Computed values

[r2SCAN+rVV10] orthorhombic NiCoMoS4 [Pmm2]: formation energy = -0.67 eV per atom
[r2SCAN] tetragonal BaSrHfFePN2H [P4/nmm]: formation energy = -1.01 eV per atom
[r2SCAN+rVV10] trigonal YPtTiTe5 [P-3m1]: formation energy = -0.89 eV per atom
[r2SCAN] orthorhombic AlTa3N6 [Pna2_1]: formation energy = -1.25 eV per atom
[r2SCAN+U] AlCr4SiS8 [P21]: formation energy = -0.89 eV per atom
[r2SCAN] monoclinic Sr3YScAs4 [Cm]: formation energy = -1.47 eV per atom
[r2SCAN+rVV10] monoclinic BiAuSc2O6 [C2/m]: formation energy = -2.20 eV per atom
[r2SCAN+rVV10] tetragonal BeP [P4_2/mnm]: formation energy = -0.34 eV per atom
[HSE06] triclinic Ni6CoMn8O23F [P1]: formation energy = -1.60 eV per atom
[r2SCAN+rVV10] orthorhombic LaBiPdS5 [Pmc2_1]: formation energy = -0.99 eV per atom
[r2SCAN+rVV10] triclinic SnSiF [P-1]: formation energy = -1.32 eV per atom
[r2SCAN] monoclinic Cs2Ag2HgAs2 [C2/m]: formation energy = -0.38 eV per atom
[HSE06] tetragonal Sr3Tc2O7 [I4/mmm]: formation energy = -2.39 eV per atom
[r2SCAN] trigonal AlSi6 [P-3m1]: formation energy = 0.06 eV per atom
[r2SCAN+rVV10] Li3LaAs2 [P-3m1]: formation energy = -1.18 eV per atom
[r2SCAN+U+rVV10] MnFeO2(OH) [P63mc]: formation energy = -1.61 eV per atom
[r2SCAN] monoclinic NiGa2Al2O8 [C2/m], spin polarization neglected: formation energy = -2.25 eV per atom
[r2SCAN+rVV10] monoclinic WRh3As5 [P2_1/m]: formation energy = -0.40 eV per atom
[r2SCAN] trigonal MnFeHfN3 [P3m1]: formation energy = -0.84 eV per atom
[r2SCAN] orthorhombic Pt2Au2IrO5 [Pmn2_1], spin polarization neglected: formation energy = -0.48 eV per atom
[r2SCAN] monoclinic Zn2BeO3 [C2/c]: formation energy = -1.98 eV per atom
[r2SCAN] orthorhombic Ta2NbN5 [Cmcm]: formation energy = -1.20 eV per atom
[r2SCAN] monoclinic YGeO3 [C2/m]: formation energy = -2.79 eV per atom
[r2SCAN] orthorhombic SrNbWO6 [Pnma]: formation energy = -2.83 eV per atom